[DFT-r2SCAN] In2Si2TeS5, sheet: calculated energy gap = 1.98 eV
[DFT-PBEsol] Cd2Zn3S2Se3 [#160]: volume = 23.2 Å3/atom
[optB88-vdW] Zr4GaN2S [#187], substitutional hafnium on the zirconium site (site 2 of 2), 1-in-16 replacement: N(E) within ~0.4 eV of EF = 0.406 states/eV per atom
[DFT-PBEsol] Ca4ZnCdN4 [#65]: harmonic average of the effective mass of holes over crystal directions = 0.667 m_0, isotropic shear modulus μ (Hill approximation) = 46.53 GPa, modulus of elasticity (Hill average) = 118.0 GPa, max. Γ phonon freq. (computed cell) = 639.3 1/cm, enthalpy of mixing ΔH_mix from the I4/mmm end members Ca2ZnN2 and Ca2CdN2 = 7.077 meV per atom, ν_VRH = 0.269
[DFT-r2SCAN] YZrPSe [#160], neutral vacancy on the phosphorus sublattice, 28 atoms per supercell: average displacement of first-nearest-neighbor atoms away from the defect site = -0.033 Å, largest host-atom relaxation distance = 0.062 Å
[DFT-HSE06] Co2Pd(10-10) surface [#189], 3.9 Å thick: calculated energy gap = 0.00 eV
[PET-OMat-S (machine-learned potential)] BIn3Sb2As2 [Cmm2]: volume = 28.0 Å3/atom
[optPBE-vdW] KVSe2 [#194]: calculated energy gap = 0.31 eV